{"formula": "monoclinic Pd6BaO12", "sg": "C2/m, #12", "xc": "DFT-r2SCAN", "mean Bader charge (Ba) [e]": 1.69, "mean Bader charge (Pd) [e]": 1.44, "mean Bader charge (O) [e]": -0.86}
{"formula": "orthorhombic BiAlMg6", "sg": "Amm2, #38", "xc": "DFT-r2SCAN", "reflectance (450 nm) [%]": 83, "reflectance (550 nm) [%]": 83, "reflectance (633 nm) [%]": 82, "reflectance (650 nm) [%]": 82}
{"formula": "orthorhombic SnZrAgS4", "sg": "Imma, #74", "xc": "DFT-r2SCAN", "remark": "metallic, and in good metals electrons carry most of the heat", "bulk over shear modulus": 3.08, "longitudinal sound speed [km/s]": 4.54, "transverse sound speed [km/s]": 2.16, "mean sound speed [km/s]": 2.43, "Debye temperature [K]": 254, "minimum lattice thermal conductivity [W/(m K)]": 0.61}
{"formula": "tetragonal LiRbTeO4", "sg": "I-4, #82", "xc": "r2SCAN shifted to the HSE06 gap", "refractive index at 589 nm (across c)": 1.64, "refractive index at 589 nm (along c)": 1.65}